DFT results

indium gallium zinc oxide (ZnInGaO4) (R3m), Si_Zn, ordered model, q = +2, n_def = 1×10²⁰ cm⁻³, without phonon-carrier scattering
functional: PBEsol (partly with r2SCAN force constants) + T-matrix and Boltzmann transport
remark: the same calculation in r2SCAN missed its lab check on dopants that give free carriers; the defect's scattering is probably a little low; the real, disordered material conducts heat much less well
mean phonon-defect scattering rate at 0.5 THz (force-constant perturbation only): 0.075 ns⁻¹
mean phonon-defect scattering rate at 1 THz (force-constant perturbation only): 1.9 ns⁻¹